Calculated properties

crystal	symmetry	system	functional	result
rhombohedral Al4P3Sb	R3m, no. 160	uniaxial strain ∥ [0001]: +2.4%, transverse dimensions constant	DFT-PBEsol	electronic density of states near the Fermi level (within about 0.2 eV) 0.061 states/eV per atom; energy relative to the unstrained structure 5.731 meV per atom; applied uniaxial stress (σ > 0 for tension) 3.417 GPa
monoclinic WYN3	Pm, no. 6	ε_biax = +2.4% in the (001) plane	PET-OMat-S (machine-learned potential)	energy relative to the unstrained structure 11.40 meV per atom; average in-plane normal stress (+ tensile, − compressive) 4.670 GPa
tetragonal GaInAsSb	P4mm, no. 99	ε_biax = -0.75% in the (001) plane	HISS+SOC	electronic density of states near the Fermi level (within about 0.2 eV) 0.282 states/eV per atom; mean Fermi speed 9.760 10⁵ m/s; energy relative to the unstrained structure 0.959 meV per atom; average in-plane normal stress (+ tensile, − compressive) -0.812 GPa
triclinic AlInMgSe3S	P1, no. 1	-	DFT-r2SCAN	theoretical band gap Eg 2.47 eV
hexagonal CaBaO2	P6_3/mmc, no. 194	-	DFT (LDA)	average volume per atom 16.0 Å^3/atom
monoclinic Al2Cu2SSe3	C2, no. 5	-	r2SCAN50	average volume per atom 20.9 Å^3/atom
tetragonal LiRh2Zr	P4/mmm, no. 123	under +2.4% shear between [110] and [001]	DFT-HSE06	electronic density of states near the Fermi level (within about 0.2 eV) 0.352 states/eV per atom; mean Fermi speed 6.491 10⁵ m/s; energy relative to the unstrained structure 1.685 meV per atom; shear stress 1.553 GPa
rhombohedral Sn6AuNi5	R-3, no. 148	under 12 GPa pressure	rev-vdW-DF2	electronic density of states near the Fermi level (within about 0.4 eV) 0.443 states/eV per atom